First-principles data

We ran r²SCAN on rhombohedral CaI6InPbTl in #146 and found that its formation energy is -1.15 eV per atom. We ran r²SCAN on Nb4Cu3Rh in Pmmm and found that its calculated bandgap energy is 0.00 eV. When orthorhombic Cr3GeP in #63 is calculated with MS-PBEl, the density of states N(E) averaged over approximately EF ± 0.2 eV is 0.898 states/eV per atom. We ran SOGGA on V3Co4Si in Pmmm and found that its density of states N(E) averaged over approximately EF ± 0.2 eV is 0.916 states/eV per atom, its spin polarization ratio near the Fermi energy is 60.20 % and its maximum spin magnetic moment on a single atom is 1.314 μ_B. When monoclinic CaMg2N6Na2Si2Sr in #5 is calculated with HSE06, the electron band mass is 0.37 m_0. When monoclinic Ba2Pt6Si in #12 is calculated with PET-OMat-S (machine-learned potential), the frequency of the lowest Γ-point optical mode (negative values denote imaginary frequencies) is 50.92 cm⁻¹. We ran r²SCAN on orthorhombic CoNi3Si4V4 in #25 (at 2 GPa) and found that its lattice constant a is 3.791 Å, its b is 3.795 Å, its unit-cell edge length c is 11.04 Å, its calculated density is 5.763 g/cm3, its mean nearest-neighbor separation is 2.303 Å and its shortest bond length from V to its first coordination sphere is 2.282 Å. We ran r²SCAN on trigonal AgCo8Ni in #156 (+1% biaxial strain in the (11-20) plane) and found that its net spin moment is 1.49 μ_B/atom. When trigonal BiGeLiSe3 in #156 (P3m1 order with 33% unlike pairs) is calculated with PBEsol, the V/N is 23.0 Å³/atom. When CuSnNS in R-3m is calculated with PBEsol, the formation energy is -0.02 eV per atom. We ran r²SCAN on monoclinic C4H7I2NTe2 in #9 (+3.6% uniaxial strain along [001]) and found that its V/N is 18.0 Å³/atom. We ran SevenNet-0 (machine-learned potential) on rhombohedral Al4C3 in R-3m and found that its stiffness matrix element C44 is 81.43 GPa, its Poisson's ratio (Voigt–Reuss–Hill average) is 0.274, its polycrystalline longitudinal elastic wave velocity vl is 9.621 km s⁻¹, its polycrystalline transverse sound velocity is 5.372 km s⁻¹ and its Debye temperature from elastic constants is 784.8 K.